First-principles data

| compound | symmetry | method | shear modulus [GPa] | Young's modulus [GPa] |
|---|---|---|---|---|
| Pt2K2Rb7C4I5 | P2_1/m, monoclinic | r²SCAN+rVV10 | 10 | 26 |